Simulation summary

1. OsCuAl3 (P3m1): DFT-r2SCAN formation enthalpy -0.37 eV atom⁻¹
2. trigonal GaGeSe (P-3m1): r²SCAN+D4 compression modulus 36 GPa
3. monoclinic Ti4Sc2O11 (Cc): DFT-r2SCAN compression modulus 175 GPa
4. cubic Ga4ZnK6Ge17Si12 (F-43m): DFT-r2SCAN net magnetic moment μ 0.00 μB per atom
5. CuTa3O8 (C2/c): DFT-r2SCAN volume 13.6 Å³/atom
6. orthorhombic Au2PdSi2Se6 (Pbam), temperature: 900, bands: hse06, carriers: holes, doping: 19: phonons at Γ and the response to a field (r²SCAN+rVV10) zero-frequency dielectric constant ε(0) given to AMSET 8.3, effective energy of the polar optical phonons 30 meV
7. tetragonal Zr6N5 (P4/mmm): DFT-r2SCAN ρ(300 K) for 8 nm × 8 nm wire from r2SCAN 62.0 μΩ cm
8. orthorhombic BiLaO2Te (Cmcm): r²SCAN+rVV10 density 8.02 g cm⁻³, crystal binding energy relative to isolated atoms 5.17 eV atom⁻¹
9. rhombohedral Al15Sc2Li3 (R-3m): DFT-r2SCAN volume 16.6 Å³/atom
10. orthorhombic BiCaNaN2 (Pmmm): DFT-r2SCAN formation enthalpy -0.46 eV atom⁻¹
11. tetragonal AlZnCdAgTe4 (I-4), carriers: electrons: a thermal average over PBEsol's bands (fitted to HSE06's) n-type conductivity effective mass from HSE06 bands 0.136 m_0
12. trigonal Al2MoHf3 (P-3m1): DFT-r2SCAN net magnetic moment μ 0.00 μB per atom
13. orthorhombic (NO)(BF4) (nitrosonium tetrafluoroborate) (Pnma): BSE on r²SCAN oxygen K-edge XANES linear dichroic signal 12.94 Mb, BSE core-exciton binding energy of the first O K-edge peak 7.6 eV
14. hexagonal Ni3Mg2O8 (P63mc), temperature: 600, bands: hse06, doping: 21: Boltzmann transport at a constant relaxation time (r²SCAN's bands fitted to HSE06's, with spin-orbit coupling) thermoelectric power for 10²¹ electrons/cm³ at 600 K assuming a constant relaxation time -144 μV/K, m*_cond (n-type, n = 10²¹ cm⁻³, T = 600 K) 2.18 m_0, N_v*K* at 600 K for an electron density of 10²¹ cm⁻³ 1.5, maximum n-type power factor at 600 K (τ = 10 fs) 27.2 μW/(cm K²), maximum n-type power factor along the best axis at 600 K (τ = 10 fs) 36.0 μW/(cm K²), n-type power factor anisotropy at 600 K (best-axis peak over worst-axis value at the same doping) 3.6
15. tetragonal Bi8Sn2AuRh9Zr6Hf4 (P-4), temperature: 900, bands: hse06, carriers: electrons, doping: 19: AMSET without the carriers' screening of phonons (r²SCAN's bands fitted to HSE06's, with spin-orbit coupling) μ_n at 900 K from AMSET 9 cm2/V·s, μ_e (AMSET, 900 K, second-best axis) 9 cm2/V·s, Fröhlich scattering fraction for electrons in the impurity-free crystal at 900 K 95 %, intrinsic electron–polar-phonon scattering rate at 900 K 100.2 per ps, AMSET carrier mobility at an n-type doping level of 10¹⁹ cm⁻³ and T = 900 K 8 cm2/V·s, electrical conductivity σ calculated with AMSET for 10¹⁹ cm⁻³ electron doping at 900 K 13 S/cm
16. Te3Se (P3121): r²SCAN+rVV10 density 5.87 g cm⁻³, decomposition energy ΔE_d (compound minus competing phases) 24 meV/atom, crystal binding energy relative to isolated atoms 2.54 eV atom⁻¹
17. monoclinic GaNaSb4 (C2): r²SCAN+rVV10 formation enthalpy -0.16 eV atom⁻¹
18. Ga2TaNb3O12 (C2/m): DFT-r2SCAN (remark: without LO-TO splitting) top zone-centre optical mode 845 cm-1
19. zinc-blende Ge0.5Si0.5 (F-43m), carriers: holes, per-atom: 0.1: DFT-r2SCAN superconducting T_c at 0.1 holes/atom (r2SCAN) 0.2 K, superconducting critical temperature T_c at a hole doping of 0.1 per atom (anisotropic theory, r2SCAN) 0.2 K, λ (r2SCAN, 0.1 holes/atom) 0.33, ω_log (r2SCAN, 0.1 holes/atom) 24.8 meV
20. NaLiBaGa2O2N2 (P2/m), temperature: 300: DFT-HSE06 lattice thermal conductivity along the c axis at 300 K (BTE, HSE06) 3.26 W/mK
21. orthorhombic Pb2SrSeS2 (Immm): DFT-HSE06 calculated E_g^dir 2.11 eV
22. NiMn3N4 (Pm-3m): DFT-r2SCAN volume 8.9 Å³/atom
23. rhombohedral MgGe3Se4 (R3m): DFT-HSE06 calculated energy gap 0.52 eV
24. tetragonal Cu4Ge (I4/m): DFT-r2SCAN modulus of rigidity 48 GPa, E 130 GPa